Calculated properties

Compound  Space group  measured  Theory  Result
KAgMoCl6  P-31c, trigonal  -  HSE06 hybrid DFT  calculated minimum vertical gap between the valence and conduction bands 1.31 eV
pyrophyllite dehydroxylate (Al2Si4O11)  -  -  HSE06 hybrid DFT  calculated minimum vertical gap between the valence and conduction bands 6.12 eV; calculated band gap with SOC 6.12 eV
Cs3Ba2NpSe6  C2/m  -  HSE06 hybrid DFT  calculated minimum vertical gap between the valence and conduction bands 1.34 eV
CeSi3N5  P212121, orthorhombic  -  HSE06 hybrid DFT  calculated minimum vertical gap between the valence and conduction bands 4.28 eV
Co7(TeO3)4Br6  C2/c, monoclinic  -  HSE06 hybrid DFT  calculated minimum vertical gap between the valence and conduction bands 3.89 eV; calculated band gap with SOC 3.80 eV
CoICl  Pna21, orthorhombic  -  HSE06 hybrid DFT  calculated minimum vertical gap between the valence and conduction bands 3.18 eV; calculated band gap with SOC 3.11 eV
CrSb(PO4)2  P21/m, monoclinic  -  r2SCAN+U  calculated minimum vertical gap between the valence and conduction bands 2.89 eV; calculated band gap with SOC 2.88 eV
PbSe3  Pnma, orthorhombic  -  HSE06 hybrid DFT  calculated minimum vertical gap between the valence and conduction bands 0.53 eV; calculated band gap with SOC 0.22 eV; calculated smallest same-k valence-to-conduction gap with SOC 0.31 eV
CdUF6  Fm-3m, cubic  -  HSE06 hybrid DFT  calculated minimum vertical gap between the valence and conduction bands 3.54 eV
HgS  P63/m, hexagonal  HgS (cinnabar (alpha), P3121): band gap = 2.1 eV (direct); HgS (α (trigonal)): band gap = 2.0 eV  HSE06 hybrid DFT  calculated minimum vertical gap between the valence and conduction bands 0.65 eV; calculated band gap with SOC 0.65 eV; calculated smallest same-k valence-to-conduction gap with SOC 0.65 eV
Na4CaP6O18  C2/c, monoclinic  -  r2SCAN meta-GGA  calculated minimum vertical gap between the valence and conduction bands 6.21 eV
MnScPaO6  P312, trigonal  -  HSE06 hybrid DFT  calculated minimum vertical gap between the valence and conduction bands 3.75 eV; calculated band gap with SOC 3.59 eV